Simulation summary

[r²SCAN] AuCdSb (space group F-43m): formation energy = -0.13 eV atom⁻¹
[r²SCAN] tetragonal SrAu₂Al₂ (space group I4/mmm): formation energy = -0.61 eV atom⁻¹
[r²SCAN+rVV10] SbSeI (space group C2/m): formation energy = -0.34 eV atom⁻¹; vs experimental value: SbSeI (Pnma): formation enthalpy -22.3 kcal/mol (vapour pressure measurement)
[r²SCAN] CuSiAsS (space group R3m): formation energy = -0.36 eV atom⁻¹
[r²SCAN+rVV10] tetragonal La₂CuSb₂ (space group P4̄m2): formation energy = -1.11 eV atom⁻¹
[r²SCAN] FePSe (space group P21212): formation energy = -0.33 eV atom⁻¹
[r²SCAN+rVV10] CuIn5Te8 (space group P-42m): formation energy = -0.40 eV atom⁻¹
[r²SCAN] tetragonal LaZrZn₂ (space group P4/mmm): formation energy = -0.27 eV atom⁻¹
[r²SCAN] rhombohedral Na₃TbTl₄ (space group R32): formation energy = -0.27 eV atom⁻¹
[r²SCAN+rVV10] hexagonal Y₅Ir₃ (space group P6₃/mcm): formation energy = -0.76 eV atom⁻¹
[rev-vdW-DF2] cubic AsBrCl₄ (space group F4̄3m): formation energy = -0.29 eV atom⁻¹
[r²SCAN+rVV10] tetragonal strontium chromite (SrCrO₃) (space group P4/mmm): formation energy = -2.76 eV atom⁻¹